crystal & system & method & remark & stable charge with the Fermi level at the VBM of amorphous InGa3Zn2O8 [e] & stable charge with the Fermi level at the CBM of amorphous InGa3Zn2O8 [e] \\
\hline
interstitial O near the interface of amorphous HfO2 on amorphous InGa3Zn2O8 & 2.5 Å into the amorphous HfO2 from interface 1, bonded to 2 Hf + 1 O at charge +2, bonded to 3 Hf + 1 Zn at charge -2 & DFT-r2SCAN & one site in one model; shallow levels aren't counted; includes a wider rearrangement of the stack; the defect moves or rebonds away from this site; its depth differs with its charge & 2 & -2 \\
interstitial O near the a-Al₂O₃/a-InGa₃Zn₂O₈ interface & 6.9 Å into the amorphous InGa3Zn2O8 from interface 2, bonded to 2 O at charge +2, bonded to 1 Ga + 2 In at charge -2 & TASK & one site in one model; shallow levels aren't counted; includes a wider rearrangement of the stack; the defect moves or rebonds away from this site; its depth differs with its charge & 2 & -2 \\